DFT results

ScAl2B5P8 (space group Cm) / DFT-PBEsol / formation enthalpy: -0.2 eV/atom
Y2Sc3InN6 (space group C2/m) / DFT-r2SCAN / formation enthalpy: -1.7 eV/atom
NaV$_{3}$Ni$_{2}$O$_{8}$ (space group Cm, No. 8) / PBE+U / formation enthalpy: -2.0 eV/atom
SnHfSi2O8 (space group Cmmm) / MACE-MPA-0 (machine-learned potential) / formation enthalpy: -2.6 eV/atom
SnSi$_{2}$ (space group Imm2, No. 44) / SCAN (remark: doubtful: it includes the strain energy of another functional's geometry) / formation enthalpy: 0.2 eV/atom
HgRuP$_{2}$ (space group R3m, No. 160) / DFT-r2SCAN / formation enthalpy: 0.1 eV/atom
TaVO$_{5}$ (space group P4/nmm, No. 129) / DFT-PBE / formation enthalpy: -2.6 eV/atom
CoNi$_{3}$Ge$_{2}$Si$_{2}$ (space group Pm, No. 6) / WC (remark: doubtful: it includes the strain energy of another functional's geometry) / formation enthalpy: -0.5 eV/atom
Au$_{3}$Cu$_{3}$Sn$_{5}$Sb (space group P3m1, No. 156) / LAK (remark: doubtful: it includes the strain energy of another functional's geometry) / formation enthalpy: 0.1 eV/atom
ordered In$_{0.2}$Ga$_{0.8}$As (space group Imm2, No. 44) / DFT (LDA) / formation enthalpy: -0.3 eV/atom
KMnInF6 (space group Imma) / PBE+U / formation enthalpy: -2.9 eV/atom
Ru$_{2}$Nb$_{3}$N$_{5}$ (space group R$\bar{3}$m, No. 166) / DFT-PBEsol (remark: doubtful: it includes the strain energy of another functional's geometry) / formation enthalpy: -0.7 eV/atom
Mo$_{6}$AlSi (space group Pm$\bar{3}$, No. 200) / DFT (LDA) (remark: doubtful: it includes the strain energy of another functional's geometry) / formation enthalpy: -0.3 eV/atom
Li$_{3}$Cu$_{2}$SbO$_{6}$ (space group C2/m, No. 12) / DFT (LDA) / formation enthalpy: -1.7 eV/atom
MgMn$_{5}$O$_{8}$ (space group C2, No. 5) / PBE+U / formation enthalpy: -2.2 eV/atom
Pd$_{2}$GeBi (space group Cm, No. 8) / DFT-PBEsol (remark: doubtful: it includes the strain energy of another functional's geometry) / formation enthalpy: -0.3 eV/atom
V2O5 (space group Cmmm) / DFT-PBEsol / formation enthalpy: -2.2 eV/atom; vs lab value: V2O5 (Pmmn): formation enthalpy = -373 kcal/mol, or -2.311 eV/atom (298 K)
LuIn$_{3}$ (space group Pm$\bar{3}$m, No. 221) / SevenNet-0 (machine-learned potential) / formation enthalpy: -0.3 eV/atom
CdSnSe$_{2}$ (space group R$\bar{3}$m, No. 166) / PET-OMat-S (machine-learned potential) / formation enthalpy: -0.5 eV/atom
In$_{2}$GaAl$_{4}$Sb$_{7}$ (space group Imm2, No. 44) / LAK (remark: doubtful: it includes the strain energy of another functional's geometry) / formation enthalpy: -0.3 eV/atom
ZnSnO$_{2}$ (space group I4mm, No. 107) / LAK (remark: doubtful: it includes the strain energy of another functional's geometry) / formation enthalpy: -1.6 eV/atom
Cd2HgZn3S6 (space group P3m1) / PBE+D3(BJ) (remark: doubtful: it includes the strain energy of another functional's geometry) / formation enthalpy: -0.7 eV/atom
Ti2HfMoSi4 (space group Pmm2) / DFT-PBE / formation enthalpy: -0.4 eV/atom
V$_{3}$Pt (space group Pm$\bar{3}$n, No. 223) / PET-MAD-S 1.6 (machine-learned potential) / formation enthalpy: -0.5 eV/atom
ordered AlSe$_{0.625}$S$_{0.375}$ (space group P3m1, No. 156) / PBEsol+D3 (remark: doubtful: it includes the strain energy of another functional's geometry) / formation enthalpy: -0.7 eV/atom
AlTa$_{5}$C$_{6}$ (space group P$\bar{3}$m1, No. 164) / PET-OMat-S (machine-learned potential) / formation enthalpy: -0.5 eV/atom
GaAlBN$_{3}$ (space group P$\bar{3}$m1, No. 164) / MACE-MPA-0 (machine-learned potential) (remark: doubtful: it includes the strain energy of another functional's geometry) / formation enthalpy: -0.2 eV/atom
Al$_{4}$B$_{3}$P$_{7}$ (space group Cm, No. 8) / PBEsol+D3(BJ) (remark: doubtful: it includes the strain energy of another functional's geometry) / formation enthalpy: -0.3 eV/atom
PbZnS$_{2}$ (space group P3m1, No. 156) / DFT-PBE / formation enthalpy: -0.5 eV/atom
CdHgH$_{3}$F (space group Amm2, No. 38) / DFT-r2SCAN (remark: doubtful: it includes the strain energy of another functional's geometry) / formation enthalpy: -0.2 eV/atom
MgBe$_{2}$As$_{2}$ (space group P$\bar{3}$m1, No. 164) / PW91 (remark: doubtful: it includes the strain energy of another functional's geometry) / formation enthalpy: -0.3 eV/atom
ZrPt$_{3}$Se$_{5}$Te$_{3}$ (space group P3m1, No. 156) / DFT-r2SCAN (remark: doubtful: it includes the strain energy of another functional's geometry) / formation enthalpy: -0.7 eV/atom